Calculated properties

compound & system & method & remark & segregation energy referenced to the identical defect in bulk TiSi$_2$ (negative values favor segregation) [eV] \\
\hline
diffusion of the interstitial O along the coincidence interface of C54 TiSi2(001) with Si-terminated 3C-SiC(111) & 10.7° twist, 3:7 matching of 2D unit cells, 1.6% and 1% strain on the SiC side, axes a, b, c in order of increasing length & RPBE & the same calculation in r2SCAN missed its lab check; an idealized interface & -2.28 \\